Relaxed structures from a DFT study of a C dangling bond (backed by three Si, a C adatom over a second-layer C) near the interface of SiO2 on the polar faces of 4H-SiC

They can include metastable forms and reference structures, such as a clean host or a free molecule. Learned potentials proposed many of the starting structures, and made any amorphous part.

A reaction's end (C91FH8O63Si120, net moment 1 μB), relaxed in r2SCAN:
283
Lattice="11.0972 0 0 -0.4268 11.089 0 -0.8096 0.6209 25.9901" pbc="T T T"
C 4.057 4.635 0.503
C 4.929 1.635 0.64
C 3.166 7.626 0.622
C 7.956 1.042 0.731
C 0.967 5.302 0.722
C 6.153 6.864 0.695
C 8.271 9.029 0.695
C 10.846 0.113 0.756
C 1.882 2.383 0.753
C 10.009 3.052 0.778
C 7.028 3.891 0.772
C 9.179 6.068 0.808
C 0.178 8.29 0.796
C 5.3 9.816 0.776
C 2.313 10.561 0.75
Si 3.622 2.898 1.228
Si 2.749 5.853 1.166
Si 6.592 2.176 1.343
Si 5.734 5.131 1.29
Si 7.849 7.322 1.346
Si 4.873 8.085 1.327
Si 1.891 8.819 1.336
Si 7.029 10.322 1.265
Si 1.455 0.662 1.372
Si 0.601 3.58 1.377
Si 8.733 4.318 1.385
Si -0.23 6.586 1.429
Si 9.978 9.5 1.37
Si 4.03 11.043 1.354
Si 9.628 1.366 1.488
C 2.745 5.843 3.122
C 6.59 2.152 3.231
C 3.615 2.899 3.158
C 5.724 5.112 3.191
C 7.871 7.319 3.229
C 4.874 8.072 3.212
C 1.9 8.805 3.225
C 7.029 10.312 3.187
C 4.031 11.036 3.234
C 1.463 0.669 3.253
C 9.597 1.389 3.324
C 0.613 3.61 3.257
C 8.731 4.357 3.258
C -0.227 6.572 3.283
C 9.994 9.522 3.253
Si 3.18 1.179 3.849
Si 5.305 3.388 3.839
Si 2.334 4.125 3.817
Si 4.444 6.34 3.82
Si 1.491 7.072 3.847
Si 6.588 8.571 3.833
Si 6.166 0.431 3.856
Si 0.205 1.896 3.915
Si 8.294 2.634 3.887
Si 10.44 4.844 3.889
Si 7.433 5.595 3.852
Si 9.576 7.804 3.884
Si 3.602 9.307 3.858
Si 0.614 10.027 3.873
Si 8.722 10.753 3.894
C 5.308 3.382 5.741
C 2.335 4.125 5.732
C 7.437 5.596 5.746
C 4.449 6.342 5.727
C 1.485 7.073 5.745
C 6.587 8.565 5.735
C 6.166 0.42 5.751
C 3.179 1.173 5.752
C 0.195 1.898 5.791
C 8.292 2.634 5.77
C 10.436 4.85 5.77
C 9.579 7.808 5.768
C 3.603 9.303 5.753
C 0.617 10.03 5.767
C 8.72 10.759 5.777
Si 1.477 0.669 6.397
Si 9.575 1.4 6.391
Si 6.581 2.142 6.381
Si 3.607 2.893 6.381
Si 0.631 3.628 6.385
Si 8.722 4.362 6.378
Si 5.726 5.11 6.364
Si 2.756 5.844 6.379
Si -0.225 6.578 6.375
Si 7.861 7.327 6.367
Si 4.88 8.067 6.368
Si 1.903 8.798 6.383
Si 10.006 9.533 6.394
Si 7.011 10.28 6.392
Si 4.032 11.026 6.384
C 7.86 7.332 8.246
C 1.475 0.671 8.286
C 9.574 1.401 8.268
C 6.578 2.136 8.268
C 3.606 2.887 8.279
C 0.631 3.628 8.268
C 8.724 4.361 8.257
C 5.725 5.111 8.251
C 2.752 5.843 8.276
C -0.225 6.582 8.255
C 4.882 8.065 8.263
C 1.902 8.798 8.273
C 10.007 9.539 8.277
C 7.01 10.283 8.283
C 4.03 11.022 8.28
Si 7.87 0.921 8.917
Si 4.875 1.654 8.933
Si 1.904 2.401 8.921
Si 10.021 3.121 8.88
Si 6.997 3.867 8.862
Si 4.027 4.609 8.916
Si 1.046 5.347 8.912
Si 9.151 6.106 8.852
Si 6.158 6.834 8.894
Si 3.183 7.567 8.913
Si 0.193 8.304 8.897
Si 8.292 9.05 8.903
Si 5.304 9.786 8.918
Si 2.327 10.524 8.91
Si -0.667 11.268 8.905
C 6.986 3.861 10.726
C 9.147 6.114 10.714
C 7.875 0.926 10.827
C 1.904 2.407 10.826
C 10.019 3.123 10.758
C 4.029 4.61 10.818
C 1.042 5.343 10.82
C 6.159 6.835 10.79
C 3.187 7.568 10.819
C 0.191 8.3 10.785
C 8.292 9.051 10.794
C 5.305 9.786 10.823
C 2.323 10.524 10.799
C -0.667 11.274 10.795
C 4.871 1.649 10.857
Si 8.697 4.385 11.244
Si 1.471 0.674 11.41
Si 9.59 1.423 11.449
Si 6.591 2.162 11.441
Si 5.758 5.101 11.404
Si 2.754 5.842 11.448
Si -0.26 6.57 11.394
Si 7.872 7.307 11.403
Si 1.894 8.8 11.418
Si 10.01 9.541 11.396
Si 7.017 10.282 11.439
Si 3.599 2.903 11.497
Si 0.604 3.618 11.459
Si 4.894 8.063 11.467
Si 4.016 10.997 11.475
C 8.831 4.242 12.974
C 1.482 0.669 13.269
C 5.775 5.088 13.264
C 2.762 5.855 13.346
C -0.277 6.552 13.291
C 7.894 7.308 13.277
C 1.879 8.797 13.293
C 10.023 9.542 13.269
C 7.018 10.288 13.328
C 9.614 1.397 13.425
C 6.593 2.159 13.365
C 0.621 3.6 13.417
C 4.909 8.057 13.412
C 4.014 10.973 13.397
C 3.599 2.912 13.461
Si 8.333 2.708 13.819
Si 10.349 4.814 13.809
Si 4.507 6.301 13.924
Si 1.427 7.08 13.902
Si 9.584 7.81 13.855
Si 0.621 10.039 13.893
Si 8.739 10.748 13.93
Si 6.154 0.415 13.961
Si 3.169 1.143 13.965
Si 0.242 1.859 14.005
Si 5.351 3.423 13.966
Si 6.649 8.547 13.974
Si 3.551 9.214 14.04
Si 2.285 4.184 14.058
Si 7.348 5.712 14.17
C 8.663 4.426 14.562
H 1.28 7.148 15.348
O 9.509 7.95 15.488
O 0.674 10.208 15.541
O 6.044 0.427 15.576
O 2.966 1.019 15.597
O 5.511 3.642 15.598
O 4.635 6.152 15.561
O 6.969 8.621 15.611
O 8.747 10.533 15.567
O 0.44 1.655 15.664
O 2.042 4.456 15.67
O 3.321 8.936 15.658
Si 8.474 9.031 16.137
Si 1.542 0.54 16.23
Si 5.168 4.94 16.516
F -0.34 5.653 16.651
Si 6.224 0.738 17.137
H 10.434 1.784 17.119
Si 2.393 5.122 17.119
O 2.423 6.743 17.132
Si 3.078 8.228 17.118
H 10.134 6.101 17.193
O 7.464 1.759 17.284
O 3.886 4.57 17.441
O 6.26 5.327 17.643
O 4.899 1.46 17.744
O 8.768 8.974 17.702
O 4.548 8.163 17.783
O 1.236 11.508 17.832
O 6.08 10.396 17.861
O 10.027 1.535 17.961
O 2.105 9.109 18.072
Si 8.606 2.157 18.356
O 1.53 4.549 18.364
O 8.706 3.782 18.454
O 8.993 6.478 18.624
Si 5.583 9.053 18.629
Si 8.404 7.986 18.922
Si 1.496 10.329 18.944
O 6.795 8.055 19.032
Si 4.598 2.216 19.151
Si 5.89 5.053 19.236
O 3.038 2.589 19.326
O 5.54 3.484 19.404
Si 8.716 5.064 19.434
Si 1.917 3.684 19.683
O 0.08 10.017 19.651
O 8.15 1.477 19.758
H 4.838 5.923 19.751
O 4.867 9.535 19.981
O 7.255 5.275 20.092
O 0.564 2.966 20.221
O 2.528 10.678 20.165
O 5.024 1.147 20.28
O 9.081 8.55 20.26
O 9.822 4.846 20.583
Si 4.083 10.76 20.664
Si -1.001 9.688 20.805
O 2.447 4.646 20.908
Si 8.661 1.17 21.255
Si -0.506 3.592 21.279
O 9.228 10.973 21.27
O 9.527 2.469 21.713
O 1.052 6.707 21.753
O -0.237 9.036 22.077
O 7.351 0.937 22.2
Si 1.645 5.255 22.184
O 4.529 10.663 22.22
O 0.39 4.235 22.49
Si 0.19 7.645 22.756
Si 5.626 11.529 23.061
O 9.96 6.8 23.197
O 2.513 5.518 23.525
O 5.216 1.576 23.82
O 1.134 7.924 24.048
O 8.826 4.465 24.095
O 4.104 3.705 24.219
O 9.759 2.036 24.311
O 5.074 5.993 24.308
O 3.931 8.185 24.265
O 6.671 8.252 24.274
O 2.384 10.12 24.329
O 8.708 10.377 24.327
O 6.163 10.663 24.303
O -0.004 11.244 24.326
O 2.619 1.587 24.361
Si 9.585 5.881 24.467
Si 3.673 5.18 24.609
Si 4.073 2.208 24.744
Si 5.316 7.516 24.817
Si 2.437 8.564 24.763
Si 7.314 9.675 24.832
Si 1.496 11.323 24.898
Si 9.629 11.63 24.881
Si 8.793 3.126 25.04
O 7.439 2.145 25.321
O -0.099 5.668 25.281
O 8.543 6.768 25.348
H 0.99 3.016 25.647
H 6.25 4.5 25.668
H -0.652 8.863 25.691
H 4.459 10.447 25.673

A reaction's end (C91FH8O63Si120, net moment 1 μB), relaxed in r2SCAN:
283
Lattice="11.0972 0 0 -0.4268 11.089 0 -0.8096 0.6209 25.9901" pbc="T T T"
C 4.057 4.632 0.499
C 4.925 1.633 0.646
C 3.167 7.623 0.618
C 7.956 1.038 0.729
C 0.968 5.299 0.72
C 6.154 6.86 0.693
C 8.272 9.023 0.697
C 10.845 0.11 0.753
C 1.881 2.381 0.752
C 10.009 3.049 0.776
C 7.03 3.887 0.769
C 9.18 6.063 0.809
C 0.179 8.286 0.794
C 5.298 9.814 0.78
C 2.312 10.558 0.75
Si 3.621 2.897 1.23
Si 2.751 5.851 1.163
Si 6.592 2.173 1.34
Si 5.735 5.127 1.286
Si 7.85 7.317 1.345
Si 4.874 8.082 1.325
Si 1.892 8.815 1.333
Si 7.029 10.318 1.264
Si 1.454 0.66 1.369
Si 0.601 3.577 1.376
Si 8.734 4.314 1.383
Si -0.229 6.583 1.427
Si 9.979 9.497 1.368
Si 4.028 11.04 1.356
Si 9.628 1.363 1.486
C 2.749 5.842 3.12
C 6.593 2.151 3.228
C 3.617 2.899 3.158
C 5.728 5.11 3.188
C 7.874 7.317 3.228
C 4.877 8.07 3.211
C 1.904 8.804 3.222
C 7.033 10.311 3.186
C 4.033 11.036 3.234
C 1.466 0.669 3.25
C 9.6 1.389 3.323
C 0.616 3.609 3.255
C 8.734 4.355 3.257
C -0.223 6.57 3.281
C 9.998 9.521 3.251
Si 3.183 1.178 3.847
Si 5.309 3.387 3.835
Si 2.337 4.125 3.816
Si 7.437 5.593 3.85
Si 4.448 6.339 3.817
Si 1.494 7.071 3.844
Si 6.592 8.57 3.83
Si 6.17 0.43 3.854
Si 0.208 1.896 3.913
Si 8.297 2.633 3.886
Si 10.443 4.843 3.887
Si 9.58 7.803 3.88
Si 3.605 9.306 3.856
Si 0.618 10.026 3.868
Si 8.726 10.753 3.892
C 6.172 0.423 5.748
C 3.185 1.174 5.748
C 5.314 3.383 5.737
C 2.34 4.125 5.731
C 7.444 5.596 5.744
C 4.456 6.342 5.723
C 1.491 7.074 5.741
C 6.594 8.566 5.731
C 0.201 1.899 5.789
C 8.298 2.635 5.769
C 10.442 4.85 5.768
C 9.585 7.809 5.763
C 3.608 9.306 5.75
C 0.624 10.031 5.762
C 8.727 10.761 5.775
Si 1.484 0.669 6.391
Si 9.582 1.403 6.39
Si 6.588 2.145 6.379
Si 3.614 2.893 6.376
Si 0.635 3.629 6.385
Si 8.728 4.364 6.377
Si 5.733 5.11 6.361
Si 2.762 5.846 6.373
Si -0.22 6.58 6.371
Si 7.869 7.327 6.363
Si 4.886 8.069 6.361
Si 1.908 8.8 6.379
Si 10.014 9.535 6.388
Si 7.017 10.283 6.386
Si 4.039 11.03 6.381
C 5.734 5.111 8.25
C 7.871 7.334 8.243
C 1.486 0.672 8.277
C 9.583 1.407 8.269
C 6.588 2.141 8.267
C 3.619 2.887 8.273
C 0.638 3.629 8.27
C 8.732 4.364 8.257
C 2.76 5.846 8.267
C -0.218 6.584 8.252
C 4.888 8.071 8.253
C 1.909 8.801 8.269
C 10.018 9.541 8.269
C 7.018 10.289 8.275
C 4.04 11.029 8.278
Si 7.878 0.925 8.914
Si 4.891 1.66 8.937
Si 1.917 2.401 8.911
Si 10.025 3.128 8.888
Si 7.011 3.869 8.867
Si 4.032 4.611 8.903
Si 1.055 5.353 8.905
Si 9.162 6.105 8.854
Si 6.164 6.84 8.878
Si 3.191 7.571 8.904
Si 0.201 8.304 8.896
Si 8.303 9.059 8.887
Si 5.313 9.791 8.911
Si 2.338 10.527 8.905
Si -0.655 11.271 8.897
C 7.005 3.867 10.736
C 9.157 6.112 10.721
C 7.886 0.932 10.82
C 1.924 2.404 10.808
C 10.029 3.127 10.776
C 4.029 4.612 10.802
C 1.056 5.349 10.809
C 6.163 6.845 10.767
C 3.196 7.574 10.808
C 0.199 8.296 10.788
C 8.305 9.07 10.772
C 5.316 9.794 10.815
C 2.34 10.527 10.792
C -0.65 11.277 10.783
C 4.897 1.66 10.873
Si 8.718 4.379 11.282
Si 1.488 0.675 11.399
Si 9.601 1.413 11.444
Si 0.634 3.619 11.435
Si 5.747 5.109 11.367
Si 2.764 5.852 11.442
Si -0.248 6.562 11.405
Si 7.878 7.339 11.358
Si 1.905 8.804 11.412
Si 10.023 9.548 11.386
Si 7.025 10.294 11.431
Si 6.625 2.17 11.47
Si 3.612 2.906 11.494
Si 4.901 8.072 11.452
Si 4.032 11.005 11.476
C 8.691 4.404 13.079
C 5.756 5.112 13.221
C 7.883 7.35 13.22
C 1.501 0.671 13.254
C 0.633 3.604 13.341
C 2.774 5.871 13.347
C -0.268 6.53 13.315
C 1.89 8.803 13.284
C 10.031 9.546 13.256
C 7.024 10.304 13.321
C 9.623 1.407 13.38
C 6.656 2.181 13.416
C 4.913 8.072 13.394
C 4.032 10.988 13.398
C 3.614 2.925 13.464
Si 7.472 5.619 13.791
Si 9.589 7.811 13.835
Si 10.33 4.761 13.868
Si 4.524 6.321 13.911
Si 1.431 7.089 13.899
Si 6.65 8.567 13.944
Si 0.631 10.043 13.878
Si 8.747 10.758 13.919
Si 6.175 0.439 13.974
Si 3.18 1.15 13.962
Si 0.252 1.864 13.974
Si 8.44 2.78 13.951
Si 5.378 3.436 13.961
Si 2.275 4.196 14.024
Si 3.561 9.229 14.031
C 9.476 3.802 15.283
H 7.539 5.591 15.274
H 1.276 7.171 15.345
O 4.762 6.175 15.539
O 9.511 7.925 15.465
O 0.685 10.2 15.524
O 6.052 0.442 15.589
O 2.973 1.019 15.593
O 0.445 1.641 15.631
O 5.574 3.664 15.586
O 1.969 4.49 15.635
O 6.971 8.578 15.577
O 3.334 8.947 15.649
O 8.745 10.505 15.555
Si 8.472 8.996 16.125
Si 1.54 0.537 16.21
F 9.882 3.622 16.532
Si 5.196 4.942 16.514
Si 2.397 5.129 17.077
O 2.446 6.746 17.086
Si 3.077 8.245 17.108
Si 6.215 0.747 17.155
H 10.426 1.735 17.335
O 7.457 1.765 17.329
O 3.874 4.545 17.363
O 6.243 5.321 17.68
O 8.737 8.919 17.691
O 4.883 1.46 17.759
O 4.534 8.176 17.791
O 1.212 11.502 17.814
O 6.07 10.397 17.858
O 9.977 1.449 18.137
O 2.083 9.105 18.056
O 1.503 4.592 18.314
Si 8.549 2.103 18.477
Si 5.567 9.068 18.642
O 8.604 3.709 18.706
O 8.906 6.445 18.73
Si 8.372 7.964 18.942
Si 1.467 10.324 18.932
O 6.762 8.069 19.062
Si 4.533 2.227 19.151
O 2.963 2.6 19.268
Si 5.827 5.069 19.27
O 5.451 3.506 19.42
Si 1.862 3.713 19.643
Si 8.626 5.073 19.567
O 0.053 10.014 19.638
H 4.748 5.946 19.715
O 8.042 1.35 19.821
O 4.838 9.571 19.978
O 0.485 3.041 20.17
O 7.144 5.292 20.19
O 2.49 10.671 20.162
O 4.937 1.183 20.31
O 9.046 8.577 20.264
O 9.738 4.893 20.723
Si 4.04 10.776 20.674
Si 10.085 9.683 20.809
O 2.424 4.642 20.878
Si 8.638 1.128 21.299
Si -0.551 3.606 21.296
O 9.244 10.966 21.327
O 9.496 2.454 21.693
O 1.042 6.682 21.751
O -0.224 9.018 22.061
Si 1.638 5.231 22.176
O 4.501 10.665 22.226
O 7.347 0.91 22.269
O 0.399 4.197 22.497
Si 0.194 7.633 22.75
Si 5.601 11.504 23.088
O 9.961 6.802 23.203
O 2.519 5.497 23.509
O 5.205 1.553 23.852
O 1.146 7.914 24.038
O 8.83 4.459 24.092
O 4.11 3.697 24.223
O 9.764 2.033 24.306
O 5.072 5.988 24.305
O 3.937 8.185 24.262
O 6.682 8.232 24.274
O 2.383 10.118 24.329
O 8.692 10.38 24.327
O 6.128 10.625 24.325
O -0.01 11.228 24.328
O 2.605 1.588 24.366
Si 9.588 5.877 24.467
Si 3.672 5.172 24.603
Si 4.061 2.203 24.755
Si 5.319 7.51 24.814
Si 2.441 8.561 24.758
Si 7.308 9.661 24.835
Si 1.49 11.317 24.898
Si 9.624 11.625 24.879
Si 8.796 3.12 25.038
O 7.446 2.135 25.319
O -0.095 5.662 25.28
O 8.547 6.761 25.351
H 0.992 3.016 25.647
H 6.253 4.496 25.665
H -0.651 8.86 25.689
H 4.456 10.445 25.678

A reaction's end (C91FH8O63Si120, net moment 1 μB), relaxed in r2SCAN:
283
Lattice="11.0972 0 0 -0.4268 11.089 0 -0.8096 0.6209 25.9901" pbc="T T T"
C 4.069 4.64 0.5
C 4.942 1.639 0.646
C 3.179 7.631 0.624
C 7.97 1.046 0.735
C 0.981 5.307 0.726
C 6.167 6.868 0.698
C 8.284 9.033 0.7
C 10.859 0.117 0.762
C 1.894 2.388 0.758
C 10.022 3.057 0.783
C 7.042 3.895 0.776
C 9.193 6.072 0.813
C 0.192 8.295 0.801
C 5.313 9.821 0.782
C 2.327 10.566 0.756
Si 3.635 2.904 1.231
Si 2.764 5.859 1.168
Si 6.605 2.18 1.347
Si 5.747 5.135 1.29
Si 4.887 8.09 1.331
Si 1.905 8.824 1.34
Si 7.042 10.326 1.27
Si 1.468 0.667 1.376
Si 0.614 3.585 1.381
Si 8.747 4.323 1.389
Si -0.216 6.591 1.433
Si 7.862 7.326 1.35
Si 9.991 9.505 1.375
Si 4.043 11.048 1.36
Si 9.642 1.371 1.493
C 2.762 5.849 3.125
C 6.605 2.158 3.236
C 3.631 2.905 3.161
C 5.74 5.117 3.194
C 7.886 7.325 3.235
C 4.89 8.077 3.216
C 1.915 8.811 3.229
C 7.044 10.318 3.193
C 4.046 11.042 3.24
C 1.478 0.675 3.257
C 9.611 1.395 3.329
C 0.628 3.616 3.261
C 8.746 4.363 3.263
C -0.212 6.578 3.288
C 10.009 9.527 3.258
Si 5.321 3.393 3.842
Si 2.35 4.132 3.82
Si 4.461 6.346 3.824
Si 1.506 7.078 3.85
Si 6.603 8.577 3.838
Si 6.182 0.437 3.863
Si 3.195 1.184 3.853
Si 0.219 1.902 3.919
Si 8.309 2.64 3.893
Si 10.455 4.851 3.893
Si 7.449 5.6 3.857
Si 9.592 7.811 3.889
Si 3.618 9.312 3.862
Si 0.628 10.032 3.877
Si 8.736 10.759 3.9
C 5.326 3.388 5.746
C 2.351 4.132 5.733
C 4.47 6.347 5.732
C 1.503 7.08 5.747
C 6.605 8.572 5.741
C 6.184 0.428 5.76
C 3.195 1.178 5.756
C 0.211 1.905 5.795
C 8.309 2.642 5.776
C 10.453 4.858 5.774
C 7.455 5.603 5.752
C 9.595 7.816 5.773
C 3.621 9.309 5.756
C 0.632 10.036 5.771
C 8.736 10.767 5.783
Si 1.491 0.674 6.4
Si 9.591 1.408 6.397
Si 6.6 2.151 6.39
Si 3.624 2.899 6.38
Si 0.647 3.635 6.386
Si 8.74 4.37 6.384
Si 5.747 5.115 6.372
Si 2.775 5.851 6.378
Si -0.208 6.587 6.378
Si 7.879 7.333 6.373
Si 4.898 8.073 6.372
Si 1.92 8.806 6.385
Si 10.02 9.542 6.401
Si 7.028 10.286 6.401
Si 4.049 11.033 6.387
C 1.488 0.676 8.288
C 9.589 1.411 8.275
C 6.6 2.146 8.281
C 3.626 2.893 8.274
C 0.649 3.636 8.269
C 8.747 4.369 8.265
C 5.75 5.115 8.264
C 2.775 5.852 8.273
C -0.206 6.593 8.259
C 7.879 7.337 8.255
C 4.902 8.073 8.268
C 1.922 8.808 8.273
C 10.019 9.55 8.286
C 7.029 10.289 8.294
C 4.048 11.029 8.282
Si 7.888 0.927 8.929
Si 4.895 1.661 8.933
Si 1.923 2.406 8.912
Si 10.04 3.128 8.886
Si 7.029 3.874 8.884
Si 4.046 4.615 8.91
Si 1.07 5.358 8.906
Si 9.171 6.113 8.861
Si 6.178 6.841 8.901
Si 3.203 7.577 8.914
Si 0.212 8.32 8.896
Si 8.308 9.052 8.917
Si 5.322 9.794 8.925
Si 2.344 10.534 8.912
Si -0.656 11.281 8.917
C 9.175 6.119 10.725
C 7.89 0.93 10.839
C 1.925 2.409 10.806
C 10.055 3.121 10.767
C 7.039 3.87 10.762
C 4.047 4.613 10.808
C 1.072 5.358 10.807
C 6.176 6.84 10.797
C 3.207 7.582 10.82
C 0.211 8.327 10.777
C 8.306 9.047 10.817
C 5.322 9.795 10.83
C 2.339 10.539 10.799
C -0.665 11.292 10.814
C 4.89 1.659 10.85
Si 8.776 4.38 11.28
Si 1.481 0.686 11.41
Si 0.647 3.626 11.436
Si 5.768 5.102 11.394
Si 2.783 5.856 11.446
Si -0.224 6.6 11.373
Si 7.886 7.301 11.425
Si 1.913 8.819 11.417
Si 10.023 9.556 11.409
Si 9.589 1.441 11.487
Si 6.606 2.163 11.454
Si 3.612 2.903 11.48
Si 4.913 8.073 11.473
Si 7.031 10.286 11.457
Si 4.032 11.01 11.477
C 8.84 4.388 13.074
C -0.226 6.597 13.243
C 1.474 0.691 13.267
C 5.78 5.082 13.251
C 2.801 5.874 13.35
C 7.893 7.263 13.334
C 1.898 8.826 13.291
C 10.021 9.563 13.278
C 7.028 10.288 13.346
C 6.589 2.166 13.357
C 3.59 2.912 13.424
C 0.647 3.628 13.356
C 4.928 8.069 13.418
C 4.022 10.988 13.4
C 9.572 1.472 13.486
Si 10.455 4.882 13.816
Si 7.534 5.432 13.882
Si 4.554 6.311 13.926
Si 1.458 7.108 13.881
Si 9.608 7.814 13.861
Si 0.624 10.06 13.894
Si 6.163 0.43 13.966
Si 3.166 1.154 13.957
Si 0.235 1.9 14.002
Si 8.259 2.85 13.96
Si 5.321 3.409 13.956
Si 2.305 4.194 14.024
Si 6.667 8.539 13.991
Si 3.566 9.233 14.041
Si 8.738 10.782 13.958
C 7.853 4.168 15.294
H 1.266 7.156 15.323
F 10.406 4.929 15.42
O 9.556 7.949 15.492
O 0.677 10.236 15.539
O 6.056 0.448 15.583
O 2.972 1.039 15.591
O 5.313 3.591 15.6
O 2.089 4.455 15.643
O 4.796 6.171 15.557
O 6.996 8.573 15.624
O 8.748 10.518 15.587
O 0.456 1.696 15.661
O 3.329 8.951 15.658
Si 1.545 0.568 16.228
Si 8.501 9.006 16.151
H 7.964 4.229 16.366
Si 5.141 4.911 16.534
H 10.414 1.792 17.117
Si 2.375 5.137 17.095
O 2.397 6.757 17.08
Si 3.062 8.242 17.113
Si 6.203 0.737 17.152
O 7.43 1.769 17.337
O 3.861 4.634 17.481
O 6.256 5.255 17.653
O 8.763 8.957 17.719
O 1.659 0.428 17.829
O 4.865 1.441 17.754
O 4.521 8.154 17.796
O 10.005 1.516 17.949
O 6.054 10.387 17.857
O 2.081 9.111 18.065
O 1.462 4.563 18.304
Si 8.6 2.142 18.39
O 8.717 3.765 18.509
Si 5.562 9.049 18.636
O 8.943 6.479 18.702
Si 8.386 7.983 18.949
Si 1.471 10.331 18.94
O 6.772 8.06 19.044
Si 4.539 2.206 19.151
O 2.977 2.598 19.273
Si 5.869 5.027 19.254
O 5.475 3.471 19.421
Si 8.696 5.069 19.476
Si 1.863 3.701 19.635
O 0.052 10.025 19.64
H 4.834 5.932 19.741
O 8.159 1.444 19.782
O 4.84 9.544 19.981
O 7.221 5.216 20.128
O 0.516 2.99 20.192
O 2.494 10.661 20.176
O 4.953 1.156 20.3
O 9.041 8.586 20.285
O 9.794 4.863 20.639
Si 4.049 10.755 20.676
Si 10.089 9.694 20.816
O 2.419 4.658 20.853
Si 8.667 1.164 21.284
Si -0.522 3.601 21.292
O 9.252 10.985 21.319
O 9.518 2.475 21.735
O 1.058 6.705 21.749
O -0.22 9.033 22.07
O 7.347 0.929 22.213
Si 1.653 5.25 22.162
O 4.52 10.657 22.226
O 0.41 4.223 22.488
Si 0.205 7.645 22.754
Si 5.62 11.517 23.068
O 9.976 6.805 23.203
O 2.542 5.505 23.493
O 5.219 1.565 23.832
O 1.156 7.923 24.043
O 8.842 4.469 24.1
O 4.127 3.705 24.226
O 9.776 2.041 24.32
O 5.087 5.997 24.307
O 3.947 8.191 24.268
O 6.69 8.249 24.279
O 2.396 10.125 24.334
O 8.715 10.385 24.333
O 6.163 10.652 24.308
O 0.007 11.242 24.333
O 2.625 1.595 24.369
Si 9.601 5.886 24.472
Si 3.687 5.181 24.599
Si 4.082 2.209 24.752
Si 5.331 7.519 24.819
Si 2.452 8.569 24.764
Si 7.324 9.676 24.837
Si 1.507 11.327 24.904
Si 9.64 11.633 24.887
Si 8.807 3.13 25.046
O 7.454 2.148 25.325
O -0.082 5.672 25.285
O 8.561 6.772 25.355
H 1.003 3.021 25.652
H 6.265 4.503 25.671
H -0.638 8.868 25.695
H 4.472 10.452 25.68
